According to rev-vdW-DF2, 6R-TaS2 (space group R3m) (+2.4% shear strain between [11-20] and [0001]) has a DOS within ~0.2 eV of E_F of 0.577 states/eV per atom, an E_strained − E_unstrained of 0.590 meV atom⁻¹ and a shearing stress (τ) of 0.421 GPa.

At the PBEsol level, tetragonal Zn₃FeMn₂ (space group #123) (remark: not the ground state) shows a DOS within ~0.4 eV of E_F of 0.799 states/eV per atom, a DOS spin polarization near E_F of -12.90 % and a max. atomic spin moment m_s of 2.739 μ_B.

According to TASK, Rb2NaNiF6 (space group Fm-3m) has a net spin moment of 0.10 Bohr magnetons per atom.

According to r2SCAN, Zr2PtPd (space group P21/m) (remark: doubtful) has a DOS within ~0.2 eV of E_F of 0.434 states/eV per atom.

According to MACE-MPA-0 (machine-learned potential), monoclinic VNa₂S₂F (space group #12) (at 4 GPa) has an average volume per atom of 15.5 Å^3/atom.

According to PBEsol, rhombohedral Au₂Zr₂C (space group #166) has an average volume per atom of 16.9 Å^3/atom.

According to HSE06, orthorhombic SnCoCuSe₄ (space group #74) ((001) in-plane biaxial strain of +1%) has a calculated minimum direct band gap of 0.788 eV, an E_strained − E_unstrained of 1.465 meV atom⁻¹ and an average in-plane normal stress (+ tensile, − compressive) of 1.109 GPa.

According to PBEsol, ZrTiO4 (space group P2/c) has a conduction-band effective mass of 1.84 m_0.